Computed values

Crystal; Symmetry; System; Theory; Remark; Result
α-cristobalite SiO2(101) with 4.9 NH2 per nm²; -; "band of the C-C stretch of CH3 bonded to C (mixed with the N-C stretch of CH3 bonded to N; 2 modes per cell) at the reacting site after the step N-H* + Hf(NEtMe)4 → N-Hf(NEtMe)3* + HNEtMe, 1.6 nm² cell"; r2SCAN+rVV10; "such values missed their lab check in r2SCAN+rVV10; one of several forms of this termination; the product may have lower forms"; "harmonic wavenumber of the lowest mode in the band 1007 1/cm; harmonic vibrational frequency of the band's highest mode 1041 1/cm; harmonic frequency ω seen with the IR field perpendicular to the surface plane 1033 1/cm; harmonic frequency for in-plane polarization 1020 1/cm"
unsupported (10-10) nanosheet of 6 cation layers taken from the wurtzite polymorph of AlN (P6_3mc); -; 2×1 lateral supercell (A = 31 Å²), top and bottom surfaces each carrying 1 H2O; r2SCAN+rVV10; not checked against measurements; "mean nearest-neighbor cation–anion distance in cation layer 1 from the surface (two-face average) 1.877 angstrom; mean nearest-neighbor cation–anion distance in cation layer 2 from the surface (two-face average) 1.890 angstrom; mean nearest-neighbor cation–anion distance in cation layer 3 from the surface (two-face average) 1.888 angstrom"
gaseous Pd(allyl)2; -; name: bis(allyl)palladium; ωB97M-V//ωB97X-D3(BJ); not checked against measurements; "vertical ionization energy 7.70 eV; adiabatic ionisation energy 7.35 eV"
amorphous InGaZnO4 (cooled at 270 K/ps); -; "In atom (neighbours O at 2.00, 2.05 and 2.15 Å; nearest metal Zn at 3.01 Å; 1.62 Å from the defect) with the most spin in its sphere at an O vacancy (charge +1; the missing O was bonded to 1 In and 3 Zn; nearest metals In at 1.6 Å, Zn at 1.9 Å, Zn at 2.3 Å, Zn at 2.4 Å and Ga at 3.6 Å)"; LAK on r2SCAN geometries; "not checked against measurements; a learned potential made the glass; the isotropic part lacks core polarization; this form is never the stable one in HSE06"; "¹¹⁵In Fermi contact hyperfine coupling 2104 MHz; smallest-magnitude principal value of the ¹¹⁵In hyperfine tensor 2014 MHz; ¹¹⁵In hyperfine interaction along the principal axis of second-strongest coupling 2016 MHz; ¹¹⁵In A-tensor principal value (largest by absolute value) 2281 MHz"
aqueous cleavage of the Si-O bond of Si(OH)3-OCH3 (a cluster model of deposited SiO2) by OH⁻; -; 3 added explicit waters, c(etchant) = 1 mol/L, along the associative path; B3LYP-D4/C-PCM; this method missed its lab check; ΔG(lower → upper point) at T = 25 °C using the barrier-determining pair from ωB97M-V 63.2 kJ mol⁻¹
Ni(CH3CH(CH2)CH3)Cl adsorbed on Al/Ni-terminated NiAl(110); -; -; rev-vdW-DF2; this method missed its lab check; formation energy (reference phases: Ni(s), CH4(g), HCl(g), H2(g)) 1.60 eV
gas-phase reaction Rh(iPr-amd)3 + H2 → RhH(iPr-amd)2 + HiPr-amd; -; iPr-amd: N,N'-diisopropylacetamidinato; transition-state theory on ωB97M-V//PBE0-D3(BJ); "not checked against measurements; oxidative addition wasn't searched"; "log10 of the pseudo-first-order rate constant in s⁻¹ at 100 Pa of co-reactant and 200 °C -9.8; log10 of the pseudo-first-order rate constant in s⁻¹ at 100 Pa of co-reactant and 300 °C -7.3; log10 of the pseudo-first-order rate constant in s⁻¹ at 100 Pa of co-reactant and 400 °C -5.5"
amorphous In-Ga-Zn oxide (In:Ga:Zn = 3:1:1); -; "Zn atom (bonded to 4 O; 3.85 Å from the defect) at interstitial H (charge -1; as H on metal; nearest metals In at 1.9 Å, In at 1.9 Å, Ga at 2.7 Å, Zn at 3.0 Å and Zn at 3.0 Å)"; r²SCAN; "not checked against measurements; a learned potential made the glass; usually not the lowest form at this charge; includes a lasting rearrangement of the glass; without the cell's charged background, about 0.2 eV higher per unit of positive charge; with the core hole its sign may differ"; "initial-state Zn 1s binding energy relative to the average for zinc in the defect-free film 0.46 eV; initial-state ΔBE(Zn 1s) vs. the same atom without the defect 0.07 eV"
PSG with a 1:8 P:Si atomic ratio (modeled as Si32P4O74); -; one H2O molecule, at the minimum-energy site of one simulation cell, centre 2.53 Å from the closest atom of the guest-free glass, closest contact H···O = 1.72 Å; rev-vdW-DF2 on r2SCAN+rVV10 geometries; "not checked against measurements; the glass is a bond-switching model"; E_sol (vs. free gas, < 0 if bound) -0.53 eV
electron-impact ion-pair formation from gas-phase TeHCl giving TeCl⁺ and H⁻; -; -; PBE0-D3(BJ)//ωB97X-D3(BJ); not checked against measurements; Eth (thermochemical, 0 K) 10.75 eV
scission of CH3* into CH2* and H* on the (100) face of the δ phase of Ni2Si terminated by Ni (axes b < a < c); -; -; rev-vdW-DF2; the saddle has no imaginary mode on a rigid slab; "C–H distance in the transition state, breaking bond 2.14 angstrom; total net Bader charge of the adsorbed species in the TS geometry -0.86 e; E_ZPE(TS) − E_ZPE(IS) -0.13 eV"
a-InGaZnO (In:Ga:Zn = 1:4:1); -; "O atom (bonded to 4 Ga; 2.50 Å from the defect) at interstitial H (charge +1; as a hydroxyl; nearest metals Ga at 2.4 Å, Ga at 2.6 Å, In at 2.6 Å, Ga at 2.8 Å and Ga at 2.9 Å)"; HSE06 on r2SCAN geometries; "such values missed their lab check; a learned potential made the glass; includes a lasting rearrangement of the glass; the sign means little, as η is near 1"; C_Q(¹⁷O) -3.49 MHz
copper adatom on the aluminum/copper-terminated (20-1) face of CuAl (C2/m); -; ideal cut, cell with β = 125°; r²SCAN; "this method missed its lab check on pure metals' adatoms; a lower form of the defect may exist; another, rearranged cut of this plane is lower; this ideal face wouldn't be stable in equilibrium"; "migration barrier parallel to [0-10] 1.08 eV; diffusion activation energy Q = E_f + Em along [0-10], stoichiometric crystal at 300 °C 1.27 eV"
elementary step *MoO2F2 + *AlH2 → *AlH2F + *MoO2F on the Mo(110) surface; -; -; r2SCAN+rVV10//rev-vdW-DF2; "the same calculation in rev-vdW-DF2 missed its lab check; a lower path, on which other bonds change too, may exist"; ΔE‡ from the separately adsorbed reactants 0.48 eV
anatase-phase TiO2 in which zirconium replaces 1 of the titanium atoms in 8 formula units; -; biaxially strained (101) film, ε = 0%, space group P-42m; r2SCAN+rVV10; not checked against measurements; "effective CN of Zr atoms 5.9; maximum Zr displacement from the ideal position 0.00 angstrom; maximum O displacement from the ideal position 0.12 angstrom"
Ni2Al3; No. 164; V_{Ni} center; RPBE + dilute-defect thermodynamics with r2SCAN vibrations; the same calculation in r2SCAN missed its lab check on diffusion in compounds; "log10 of the equilibrium defect concentration per lattice site at 400 °C in the stoichiometric crystal -5.4; log₁₀ of the thermal-equilibrium defect concentration per lattice site at 400 °C for an 0.2 at.% Al excess -4.5; log₁₀ of the thermal-equilibrium defect concentration per lattice site at 400 °C for an 0.2 at.% Ni excess -6.8"